ωB97X-D3(BJ) gives the gas-phase protolysis GeCl(OH)3 + H2O → Ge(OH)4 + HCl a Ge-Cl distance (reacting bond in the first reactant) of 2.12 Å, a Ge-Cl Mayer bond order (reacting bond in the first reactant) of 1.07, a Hirshfeld charge on the Ge in the first reactant of 0.59 e, a H-O distance (reacting bond in the second reactant) of 0.96 Å and a H-O Mayer bond order (reacting bond in the second reactant) of 1.00.